Q: What does r2SCAN+D4 give for (BCl<sub>3</sub>)(BrCl) (Cm, monoclinic)?
A: The magnetization M is 0.00 Bohr magnetons per atom.

Task: estimate the HSE result for KNi<sub>2</sub>F<sub>6</sub> (I-4m2, tetragonal).
Answer: largest site-resolved magnetic moment 2.25 μ_B and saturation magnetization 0.00 T

Task: estimate the r²SCAN result for ScMn6Ga4Ge2 (P6/mmm).
Answer: volumetric mass density 6.67 g/cc, crystal binding energy relative to isolated atoms 3.50 eV atom⁻¹ and N(E<sub>F</sub>) 0.408 per eV per atom

Q: What does r²SCAN give for TiVMn (P4mm, tetragonal)?
A: The calculated VBM–CBM gap is 0.00 eV.